Computed values

- Al2SnSe [I-42d], +3% biaxial strain in the (110) plane: vdW-DF2 cell volume per atom 32 Å³/atom
- CoNiAl2 [Cm]: HSEsol computed E_g 0.0 eV
- Ti3VC2Si2 [P3m1]: DFT-PBEsol B_0 187 GPa
- WC-type MoC, -1% equibiaxial strain in (0001): PBEsol+DMFT maximum long-time d-shell magnetic moment in the paramagnetic phase 0.065 μB, highest instantaneous on-site magnetic moment of the d electrons 1.702 μB, ratio of the quasiparticle effective mass to the band mass 1.059
- D0a TiCu3, -3% uniaxial deformation along [010]: DFT-PBEsol lowest zone-center optical phonon frequency (negative if imaginary) 112.8 cm⁻¹
- Fe3Al2Si [P4/mmm]: DFT-PBEsol (remark: doubtful: it relaxed to a cell whose proportions differ from the given one's by over 8%) net magnetization 0.2 μB per atom
- La4AlPt3Ge4 [C2]: DFT-PBEsol cell volume per atom 23 Å³/atom
- ZnAlBO4 [I-4], +1.6% equibiaxial strain in (001): vdW-DF-cx strain energy 2.732 meV per atom, average in-plane normal stress (+ tensile, − compressive) 2.863 GPa
- VRu3 [P63/mmc]: DFT-PBEsol computed E_g 0.0 eV
- Be4CdTe5 [I-4m2], -0.8% uniaxial strain along [001]: HISS computed lowest direct bandgap 2.695 eV, strain energy 0.362 meV per atom, uniaxial normal stress (compression negative) -0.586 GPa
- In3Ga2AlAs6 [Pmm2]: rVV10 (remark: doubtful: it includes the strain energy of another functional's geometry) formation enthalpy -0.2 eV/atom
- SnBiSe3 [R-3]: r2SCAN+rVV10 (remark: doubtful: the gap is so narrow that the bands may be inverted) orientationally averaged effective hole mass (harmonic average) 0.238 mₑ
- ordered BCl1.5I1.5 [Pm], at 1.5 GPa: evGW0@r2SCAN computed E_g 5.4 eV
- MnRh [Pm-3m], +1.6% biaxial strain in the (110) plane: PBEsol+DMFT maximum long-time d-shell magnetic moment in the paramagnetic phase 3.836 μB, highest instantaneous on-site magnetic moment of the d electrons 3.959 μB
- TiFeCoGa [F-43m]: DFT-r2SCAN (remark: without LO-TO splitting) ω_max(Γ) 292 cm⁻¹
- In3GaP2Sb2 [Cm]: DFT-HSE06 formation enthalpy -0.3 eV/atom
- AlBN2 [Cm], +0.75% equibiaxial strain in (001): rev-vdW-DF2 cell volume per atom 9 Å³/atom
- NiAs-type CoS [P63/mmc]: DFT-PBEsol near-Fermi-level density of states (DOS, window half-width ≈ 0.2 eV) 0.817 states/eV per atom, mean Fermi velocity ⟨v_F⟩ 3.130 10⁵ m/s
- CaCu2Se2 [P-3m1]: SevenNet-0 (machine-learned potential) second-order elastic constant C44 5.70 GPa, polycrystalline Poisson's ratio ν (Hill average) 0.400, longitudinal acoustic velocity (polycrystalline average) 3.787 km s⁻¹, isotropic aggregate V_S 1.548 km s⁻¹, Debye temperature from elastic wave velocities 192.3 K
- Au3Ag [Pmm2], at 1.5 GPa: DFT-HSE06 lowest zone-center optical phonon frequency (negative if imaginary) 47.76 cm⁻¹
- AgAl3Bi2Te2 [P-4m2]: PET-MAD-S 1.6 (machine-learned potential) cell volume per atom 32 Å³/atom
- LaRh2B2O [I4/mmm]: MACE-MPA-0 (machine-learned potential) lowest zone-center optical phonon frequency (negative if imaginary) 89.88 cm⁻¹
- chalcopyrite BeSnAs2: PET-OMAD-S (machine-learned potential) directionally averaged lattice thermal conductivity κ_L at 300 K 21.09 W/m-K, phonon thermal conductivity perpendicular to the c-axis at 300 K 22.11 W/m-K, phonon thermal conductivity along the c-axis at 300 K 19.03 W/m-K, average κ_L at 300 K (isotopically pure) 22.00 W/m-K
- Ra2ZnSeO6 [Fm-3m]: DFT-HSE06 cell volume per atom 13 Å³/atom